Calculated properties

Formula  System  Method  Remark  Result
surface reaction Al(Me-amd)(CH₃)₂* ⟶ Al(CH₃)₂* + Me-amd* on a Cu(111) slab  Me-amd: N,N'-dimethylacetamidinate  harmonic transition-state theory on rev-vdW-DF2  this method missed its lab check on barriers  log10 of the reactive uptake coefficient per gas-surface collision at T = 300 °C -2.6
RuCl₂(CO)₃* dissociating into RuCl(CO)₃* and Cl* on Ru/Si-terminated RuSi (CsCl type) (110) precovered with 16.5 Ru per square nanometre  0.97 nm² cell  harmonic transition-state theory on r2SCAN+rVV10//rev-vdW-DF2  the same calculation in rev-vdW-DF2 missed its lab check on clean surfaces' barriers; the program warned about an electronic state; no saddle, as the path falls straight to the products; may be too fast, as any rise to the separated fragments isn't counted; further bonds break past the saddle  log10 of the reactive uptake coefficient per gas-surface collision at T = 300 °C 0.0
Si₃H₈* → SiH₃SiH₂SiH₂* + H* on Co/Si-terminated CoSi(100) with 3.2 Me-amd per nm²  1.56 nm² cell, Me-amd: N,N'-dimethylacetamidinate  harmonic transition-state theory on RPBE//rev-vdW-DF2  the layer has a lower arrangement that the search missed  decadic logarithm of the reactive sticking coefficient at 300 °C in the absence of blocking by the layer -18.9
the reaction HCOOH* → CHOH* + O* on Ru(10-15) precovered with 1.2 dmbd per nm²  1.69 nm² cell, dmbd: 2,3-dimethylbutadiene  harmonic transition-state theory on r2SCAN+rVV10//rev-vdW-DF2  the same calculation in rev-vdW-DF2 missed its lab check on clean surfaces' barriers; any barrier to entering the layer is left out  decadic logarithm of the reactive sticking coefficient at 300 °C in the absence of blocking by the layer 0.0
Al(CH₃)₃* → Al(CH₃)₂* + CH₃* on Br-precovered, Al-terminated Al₃Ta(110) (7.2 Br/nm²)  1.4 nm² cell  harmonic transition-state theory on optB88-vdW//rev-vdW-DF2  the same calculation in rev-vdW-DF2 missed its lab check on clean surfaces' barriers; the layer has a lower arrangement that the search missed; the surface itself rearranges; counts from the reactant's rearranged layer; may include a further rebuilding of the surface; any barrier to entering the layer is left out  decadic logarithm of the reactive sticking coefficient at 300 °C in the absence of blocking by the layer -5.2
breakdown of Mo(C₆H₆)₂* into Mo(C₆H₆)* and C₆H₆* on an Mo(321) surface carrying a preadsorbed O layer of 10.8 atoms per nm²  1.67 nm² cell  harmonic transition-state theory on optB88-vdW//rev-vdW-DF2  the same calculation in rev-vdW-DF2 missed its lab check on clean surfaces' barriers; the barrier may be far too high, as the top wasn't joined to the reactant; no saddle, as the path falls straight to the products; may be too fast, as any rise to the separated fragments isn't counted  decadic logarithm of the reactive sticking coefficient at 300 °C in the absence of blocking by the layer -9.5
reaction Ti(N(CH3)2)2Cl2* → Ti(N(CH3)2)2Cl* + Cl* on Si-terminated C54-TiSi2(111) precovered with 8.8 Cl per nm²  1.36 nm² cell  harmonic transition-state theory on RPBE//rev-vdW-DF2  the barrier may be too high, as the path starts above the reactants' lowest state; the saddle has no imaginary mode on a rigid slab; the surface itself rearranges; counts from the reactant's rearranged layer; the top may be too high, as its layer is in a higher form than the reactant's; the search may have missed a lower arrangement of the layer; may include a further rebuilding of the surface; may be too fast, as any rise to the separated fragments isn't counted  decadic logarithm of the reactive sticking coefficient at 300 °C in the absence of blocking by the layer -39.8
HCOOH* → HCOO* + H* on Rh(211) precovered with 2.8 CH₂CHCH₂/nm²  1.07 nm² cell  harmonic transition-state theory on r2SCAN+rVV10//rev-vdW-DF2  the same calculation in rev-vdW-DF2 missed its lab check on clean surfaces' barriers; any barrier to entering the layer is left out; the slab's lower magnetic state isn't used  decadic logarithm of the reactive sticking coefficient at 300 °C in the absence of blocking by the layer 0.0
the reaction Ir(MeCp)(cod)* → Ir(cod)* + (MeCp)* on Ir(211) precovered with 7.7 O per nm²  1.82 nm² cell, cod: 1,5-cyclooctadiene  harmonic transition-state theory on r2SCAN+rVV10//rev-vdW-DF2  the same calculation in rev-vdW-DF2 missed its lab check on clean surfaces' barriers; may be too fast, as any rise to the separated fragments isn't counted  decadic logarithm of the reactive sticking coefficient at 300 °C in the absence of blocking by the layer 0.0
reaction HCl* → Cl* + H* on Ni-terminated δ-Ni2Si(100) (axes b < a < c) precovered with 3.8 SiCl per nm²  1.05 nm² cell  harmonic transition-state theory on r2SCAN+rVV10//rev-vdW-DF2  the same calculation in rev-vdW-DF2 missed its lab check on clean surfaces' barriers; any barrier to entering the layer is left out  decadic logarithm of the reactive sticking coefficient at 300 °C in the absence of blocking by the layer 0.0
the reaction Cu(dmap)2* → Cu(CH3N(CH3)CH2C(CH3)O)(dmap)* + H* on Al-terminated θ-CuAl2(001) precovered with 2.7 C2H5 per nm²  1.83 nm² cell, dmap: 1-dimethylamino-2-propoxide  harmonic transition-state theory on rev-vdW-DF2  this method missed its lab check on clean surfaces' barriers; may be too fast, as any rise to the separated fragments isn't counted; further bonds break past the saddle  decadic logarithm of the reactive sticking coefficient at 300 °C in the absence of blocking by the layer 0.0
formation of AlI₂* and I* from AlI₃* on the Al/Ni-terminated NiAl(110) slab with Cl preadsorbed at an areal density of 7.5 nm⁻²  0.94 nm² cell  harmonic transition-state theory on r2SCAN+rVV10//rev-vdW-DF2  the same calculation in rev-vdW-DF2 missed its lab check on clean surfaces' barriers; the saddle has no imaginary mode on a rigid slab; any barrier to entering the layer is left out; may be too fast, as any rise to the separated fragments isn't counted  decadic logarithm of the reactive sticking coefficient at 300 °C in the absence of blocking by the layer 0.0
the reaction MoOCl4* → MoOCl3* + Cl* on Si-terminated Mo3Si(110) precovered with 8.9 Si per nm²  1.35 nm² cell  harmonic transition-state theory on optB88-vdW//rev-vdW-DF2  the same calculation in rev-vdW-DF2 missed its lab check on clean surfaces' barriers; no saddle, as the path falls straight to the products; may be too fast, as any rise to the separated fragments isn't counted  log10 of the reactive uptake coefficient per gas-surface collision at T = 300 °C 0.0
SiH₃CH₃(a) → SiH₂CH₃(a) + H(a) on Si-terminated t-MoSi₂(112) predosed to a coverage of 16.9 F atoms/nm²  1.24 nm² cell  harmonic transition-state theory on r2SCAN+rVV10//rev-vdW-DF2  the same calculation in rev-vdW-DF2 missed its lab check on clean surfaces' barriers; the layer has a lower arrangement that the search missed; the surface itself rearranges; the layer rearranges into a higher form than its reference, and a lower one may exist; may include a further rebuilding of the surface; only an estimate, as no saddle converged  decadic logarithm of the reactive sticking coefficient at 300 °C in the absence of blocking by the layer -14.8
reaction Co(acac)2* → Co(CH3C(O)CHC(CH2)O)(acac)* + H* on Si-terminated CoSi2(111) precovered with 8.1 H per nm²  1.49 nm² cell, acac: acetylacetonate  harmonic transition-state theory on RPBE//rev-vdW-DF2  the layer has a lower arrangement that the search missed; may be too fast, as any rise to the separated fragments isn't counted  decadic logarithm of the reactive sticking coefficient at 300 °C in the absence of blocking by the layer -17.1
reaction Ni(acac)2* → Ni(CH3C(O)CHC(CH2)O)(acac)* + H* on Ni/Si-terminated NiSi(111) precovered with 5.2 Cl per nm²  1.54 nm² cell, acac: acetylacetonate  harmonic transition-state theory on r2SCAN+rVV10//rev-vdW-DF2  the same calculation in rev-vdW-DF2 missed its lab check on clean surfaces' barriers; the layer rearranges into a higher form than its reference, and a lower one may exist; the search may have missed a lower arrangement of the layer; any barrier to entering the layer is left out; may be too fast, as any rise to the separated fragments isn't counted  decadic logarithm of the reactive sticking coefficient at 300 °C in the absence of blocking by the layer -5.8